{"formula": "Rh4BiP3S4", "sg": "R3", "xc": "LDA", "remark": "doubtful: it includes the strain energy of another functional's geometry", "energy of mixing ΔE_mix (reference states: RhBiS and RhPS, both in space group P213) [meV atom⁻¹]": 87.42}